Simulation summary

At the transition-state theory on optB88-vdW//r2SCAN+rVV10 level, the reaction [C5HF6O2]* + Hf(NMe2)4 → NMe2* + [C5HF6O2]Hf(NMe2)3* (Hf(NMe2)4 = tetrakis(dimethylamido)hafnium) at a full inhibitor layer of hexafluoroacetylacetone (enol) (bound by Hhfac → C5HO2F6* + ½ H2; 2.5 per nm²) on pristine Ru(0001) (1.57 nm² cell, gas at 10 Pa) (remark: not checked against measurements; from a constrained structure, not a true saddle; the final products' energy is unknown; with estimated vibrations) shows a log10 of the site-normalised net rate (s⁻¹) at 150 °C, parallel reactions not considered of -28.3, a log10 of the site-normalised net rate (s⁻¹) at 250 °C, parallel reactions not considered of -24.2 and a log10 of the site-normalised net rate (s⁻¹) at 350 °C, parallel reactions not considered of -21.4.
At the ωB97M-V//ωB97X-D3(BJ) level, the gas-phase DI process e⁻ + Ga(SiH3)2 → 2e⁻ + Ga(SiH3)⁺ + SiH3 (remark: not checked against measurements) shows a thermochemical threshold at 0 K of 8.82 eV.
According to a mean-field microkinetic model on RPBE//rev-vdW-DF2 (worse than guessing on published processes), thermal ALD of Ir on Ir(111) from Ir(EtCp)(chd), then chd (doses: 10 Pa for 2 s then 100 Pa for 10 s, with 5 s purges, chd: 1,3-cyclohexadiene) (remark: this model missed its lab check; the model has no sink for the precursor's carbon, so any that stays limits growth; no growth of Ir; that may be false, as this functional puts deposition too far uphill) has a net growth per cycle of iridium at a deposition temperature of 100 °C of 0.00 atoms/nm², a net growth per cycle of iridium at a deposition temperature of 200 °C of 0.00 atoms/nm², a net growth per cycle of iridium at a deposition temperature of 300 °C of 0.00 atoms/nm² and a net growth per cycle of iridium at a deposition temperature of 400 °C of 0.00 atoms/nm².
At the optB88-vdW on rev-vdW-DF2 geometries level, an ordered monolayer of the aminosilane C15H35NOSi (O-H* + R-SiMe2(NMe2) → O-SiMe2R* + HNMe2, R = 11-hydroxyundecyl) on (101) surface of α-cristobalite SiO2 with a single-silanol density of 4.9 nm⁻² (2.45 molecules per nm², 2 per cell) (remark: this kind of calculation missed its lab check; such changes were mostly too negative) shows a vacuum level shift ΔE_vac on coating, excluding band bending of -0.53 eV.
At the transition-state theory on HSE06-D3(BJ)//r2SCAN+rVV10 with a ωB97M-V cluster correction level, the reaction AsH3(g) + H* → AsH2* + H2(g) (exchange with a surface group; the two bonds swap partners) at a surface Si atom on H-covered Si(111) (1.15 nm² cell) (remark: not checked against measurements) shows a lg(r/s⁻¹) per vacant site for reaction from the gas phase at 400 °C and 1 Torr of -12.7, a lg(r/s⁻¹) per vacant site for reaction from the gas phase at 600 °C and 1 Torr of -9.0, a lg(r/s⁻¹) per vacant site for reaction from the gas phase at 800 °C and 1 Torr of -6.6 and a lg(r/s⁻¹) per vacant site for reaction from the gas phase at 1000 °C and 1 Torr of -5.0.
At the CCSD(T)//ωB97X-D3(BJ) level, the gas-phase dissociation B(AsH3) → B + AsH3 (remark: not checked against measurements) shows a D_0 of 0.18 eV.
According to RPBE on rescaled rev-vdW-DF2 geometries, copper replacing one silicon atom 2.3 Å beneath the tetragonal MoSi2(110) surface terminated by molybdenum and silicon (remark: the same calculation in rev-vdW-DF2 missed its lab check on pure metals) has a formation energy of substitutional Cu on the Si site (referenced to the elemental solids) of 1.69 eV.
At the rev-vdW-DF2 level, BH2OC(CH3)(CHC(CH3)(O)) on the (211) surface of rhodium (remark: some starts fell apart, so it may be short-lived) shows a ΔE_ZPE,ads of -0.21 eV, a net adsorbate charge (Bader partitioning of the electron density) of -0.44 e, a change in work function due to adsorption of one adsorbate per 1.07 nm² of -0.44 eV and a largest harmonic frequency of the adsorbed species of 3023 1/cm.
According to r2SCAN on HSE06 geometries, the (V_{O}–V_{Sr}) defect complex in antiferrodistortive strontium titanate (charge +1, spin 1/2, on the O site with 4 Sr and 2 Ti at a mean 2.49 Å, about C1 symmetry, nucleus: O with 2 Ti at 1.87 to 1.94 Å and 3 Sr at 2.77 to 2.84 Å, 2.68 Å from the atom with the most spin) (remark: this charge is never the stable one; some of the distortion may be the host's own) has a ¹⁷O NQCC of -0.81 MHz and a local spin population from Voronoi analysis of 0.019 electrons.
At the DFT-r2SCAN level, the (F_{C}–O_{i}) defect complex in 4H-silicon carbide in P63mc (4H polytype, charge +1, on the C site with 4 Si at 1.89 Å, atom: O with 2 Si at 1.64 Å and 1 F at 2.07 Å, part of the defect) shows a net Bader charge on O in the ground state of -1.65 e.
At the scalar-relativistic PBE0 level, an isolated pair of neutral Na and I atoms (lowest electronic state found, head-on collision, by centre-of-mass energy) (remark: not checked against measurements) shows a r_min(E = 1000 eV) of 0.520 Å and a r_min(E = 3000 eV) of 0.3478 Å.
According to LAK on r2SCAN geometries, Al-substituted 3C-SiC (F-43m, 0.926% of the C sublattice, dopant concentration 4.5×10²⁰ cm⁻³) (periodic array of neutral dopants, at the undoped r2SCAN lattice, no spin-orbit coupling) (remark: not checked against measurements) has a theoretical mean energy of the majority-spin in-gap impurity band above the valence band maximum of 0.99 eV, a theoretical bottom of the majority-spin impurity band in the band gap, measured from the valence band maximum of 0.93 eV, a theoretical majority-spin in-gap impurity band maximum above the valence band edge of 1.05 eV, an in-gap impurity band filling (majority spin) of 100 %, a percentage aluminum character of the dopant-induced in-gap band in the majority spin channel of 20 % and a contribution of the atoms neighboring Al to the majority-spin in-gap impurity band of 29 %.
According to DFT-r2SCAN, the Σ97 (978)[11-2] symmetric tilt grain boundary in bcc Ta (remark: may depend on the cell's size) has a distance from the center of the largest interstitial hole to the nearest nucleus of 2.14 Å.
According to rev-vdW-DF2//r2SCAN+rVV10, the reaction OH(surface) + HCl(g) → Cl(surface) + H2O(g) on OH-covered anatase TiO2(001) with 4.7 nm⁻² on-top OH, after one-for-one Cl-for-OH exchange of 3.1 OH nm⁻² (1.28 nm² cell) (remark: not checked against measurements) has a coverage-averaged reaction energy, 0 → this coverage of -0.03 eV and an interval-averaged reaction energy (coverage from 1.6/nm² to the current coverage) of -0.01 eV.
According to rev-vdW-DF2, C2H2 on Mo(110) has a shortest adsorbate-to-substrate C–Mo bond distance of 2.16 Å, a d(C–H) in the adsorbate of 1.10 Å and a C–C bond distance in the adsorbate of 1.43 Å.
According to HSE06 (partly with r2SCAN force constants) + T-matrix and Boltzmann transport, the Cr_{B} defect in zinc-blende boron arsenide (charge +1, 2 unpaired electrons, no free-carrier scattering) (remark: the same calculation in r2SCAN missed its lab check on dopants that give free carriers; leaves out scattering by the defect's spin or reorientation; rough, as it's largely extrapolated to long waves; from a small supercell, whose images affect the defect strongly) has a lattice thermal conductivity κL (300 K, 1e21 defects/cm³) of 37.8 W m-1 K-1.
According to DFT-PBEsol, S substituting for Sc at the metastable form of the coincidence interface of Al3Sc(111) with N-terminated wurtzite AlN(000-1) (one solute atom per 1.16 nm², matched at 4:13 surface cells, rotated by 13.9°, AlN strained by 3.2% and 3.2%) (remark: the same calculation in r2SCAN missed its lab check; an idealized interface, with no sites tried inside the AlN; the clean interface may be only metastable; the conductor would break within itself first; the fracture surfaces are metastable) has a solute-induced change in the work of separation per solute atom in the Rice-Wang model, solute on the Al3Sc side after fracture (negative = embrittling) of -0.96 eV.
According to DFT-r2SCAN, the (H_{i}–H_{i}) defect complex in alpha-alumina in R-3c (charge 0, Ci symmetry, local vibrational mode: the highest of 5, mainly a stretch of H-H) has a kinetic energy distribution (KED) fraction for one of the two H atoms in the defect of 0.50, a modal KE fraction on the other defect H of 0.50 and an angle of the mode eigenvector to the crystallographic c axis at the second of the defect's two hydrogen atoms of 88 °.
According to scalar-relativistic r2SCAN, an isolated pair of neutral He and Se atoms (lowest electronic state found, head-on collision, by centre-of-mass energy) (remark: not checked against measurements) has a r_min(E = 1 eV) of 1.911 Å, a r_min(E = 3 eV) of 1.350 Å, a r_min(E = 10 eV) of 1.037 Å, a r_min(E = 30 eV) of 0.818 Å, a r_min(E = 100 eV) of 0.592 Å and a r_min(E = 300 eV) of 0.3943 Å.
According to DFT-r2SCAN, a freestanding (100) thin film (t = 0.75 nm) of IrAl in Pm-3m (5 atomic layers, both faces Al-terminated) (remark: magnetic here, unlike the bulk, perhaps spuriously) has a density of states at the Fermi level of 0.268 states/(eV atom).
According to DFT-PBEsol, a 6-atom Ag cluster on monolayer h-BN (lowest form found, unreacted with the surface) (remark: the same calculation in r2SCAN+rVV10 missed its lab check) has an Eb = [n E_adatom/slab − E_cluster/slab − (n − 1) E_slab]/n of 1.57 eV, an E_form per atom (vs. bulk metal) of 1.39 eV, a per-atom atomisation energy of the adsorbed cluster into gas-phase atoms, leaving the clean slab of 1.70 eV, a fragmentation energy into adsorbed clusters of 4 and 2 atoms of 1.92 eV and a fragmentation energy into adsorbed clusters of 3 and 3 atoms of 3.00 eV.
At the HSE06 on r2SCAN geometries level, a Ga atom (bonded to 4 O; 3.55 Å from the defect) at interstitial H (charge +1; as a hydroxyl; nearest metals Zn at 2.4 Å, In at 2.6 Å, In at 2.7 Å, Zn at 2.9 Å and Zn at 3.0 Å) in amorphous InGaZnO4 (cooled at 3 K/ps) (remark: such values missed their lab check; a learned potential made the glass) shows a nuclear quadrupole coupling constant C_Q of ⁷¹Ga of -17.9 MHz.
At the r2SCAN ΔSCF on HSE06+D3(BJ) geometries level, an O atom (bonded to 3 Hf at 2.08 to 2.13 Å; 1.5 Å into the amorphous HfO2 from the interface) in a stack of amorphous HfO2 on monolayer WSe2 (remark: atoms' shifts narrowly missed their lab check; one small model of the interface) shows an O 1s binding energy shift relative to the average inside the amorphous HfO2 of -0.14 eV.
According to rev-vdW-DF2, *Hf(NH)I → *Hf(NH) + *I on the Hf/N-terminated HfN(100) facet (remark: this method missed its lab check; the program warned about an electronic state; close to its periodic image, so may depend on the cell's size) has a forward activation barrier from the adsorbed reactant of 0.76 eV.
According to r2SCAN+rVV10, polar o-ZrO2 with 6.25% of the cations replaced by Ti ((001) film at 0% biaxial strain, one quasi-random Zr30Ti2O64 cell, uniform polarization reversal with the polar and spacer layers swapping roles) has a volume per cation at the transition state of 33.72 Å³ and a theoretical bandgap energy (at the transition state) of 3.6 eV.
According to RPBE//rev-vdW-DF2, (CH3)3CN/Al3Ta(110) adlayer system with Al termination (1.4 nm² cell) (remark: not checked against measurements; the surface itself rearranges; may be far too high, as forms that rebuild the surface were set aside) has an adlayer formation energy per adsorbate at 5.0 nm⁻², from CH4(g), NH3(g) and H2(g) of 5.51 eV.
According to HSE06 on r2SCAN geometries, an O atom (bonded to 4 Zn at 1.91 to 2.05 Å) in amorphous In-Zn oxide (In:Zn = 1:3) (defect-free, quenched sample 1) (remark: such values missed their lab check; a learned potential made the glass) has a C_Q(¹⁷O) of -2.38 MHz.
According to TASK, missing O atom near the interface of amorphous Al2O3 with amorphous InGaZnO4 (5.1 Å into the amorphous InGaZnO4 from interface 1, at a site bonded to 2 Ga + 2 Zn) (remark: one site in one model; one charge is only metastable; includes a wider rearrangement of the stack; not converged with the cell's size; a lower structure may be missing; the same calculation in HSE06 missed its lab check) has a +2/+1 trap level above the valence band edge of amorphous InGaZnO4 of 3.56 eV.
According to ωB97X-D3(BJ), gaseous W(OMe)2⁻ (quartet, anion of: dimethoxotungsten) (remark: the ion is at best metastable) has a ZPVE of 2.217 eV.
At the r2SCAN+rVV10 level, a free-standing ZrO2 slab (parent phase: polar orthorhombic Pca21, orientation: (100), cation layers: 8) (polar axis c, with 2 H2O taken up on each face per 26 Å² cell) (remark: this method missed its lab check) shows a γ_surf (mean of both faces, relative to the crystal and free H2O at 0 K) of -0.1 J/m^2 and a ΔE per adsorbed H2O with respect to the clean film (negative when adsorption is favored) of -1.497 eV.
At the ωB97M-V//ωB97X-D3(BJ) level, the reaction Ni(PF3)(g) + e⁻ → Ni⁺(g) + PF3⁻(g) + e⁻ (remark: not checked against measurements; unsure, as CCSD(T) disagrees) shows a thermochemical threshold at 0 K of 9.01 eV.
At the ωB97X-D3(BJ) level, gaseous NbF5(NH3)⁺ (doublet, in loosely held pieces, cation of: amminepentafluoroniobium) shows a d_min(Nb–F) of 1.821 Å and a R_Nb–N of 4.542 Å.